Calculated properties

compound  space group  theory  result
Na4Cu4Se3S  P4mm  r²SCAN  magnetic moment per atom 0.0 μB per atom
As2BaLi2  No. 139  HSE  calculated direct gap E_g^dir 1.05 eV
FeN2W  No. 194  r²SCAN+rVV10  D_calc 11.44 g/cm^3; E_hull (compound itself excluded from the hull) 78 meV atom⁻¹; energy of cohesion 6.12 eV per atom; DOS at E_F 0.23 per eV per atom
BaHgPb  No. 194  r²SCAN+rVV10  magnetic moment per atom 0.0 μB per atom